orthorhombic V12Al3Sn (space group Pmmm) was studied in r2SCAN, where its Sn 5p orbital occupancy per atom equals 3.2 and its centre of gravity of the occupied Sn 5p states with respect to the Fermi energy equals -3.43 eV.
tetragonal Ta2Nb5Sn (space group I4/mmm) was studied in r2SCAN, where its Sn 5p orbital occupancy per atom equals 2.9 and its centre of gravity of the occupied Sn 5p states with respect to the Fermi energy equals -3.22 eV.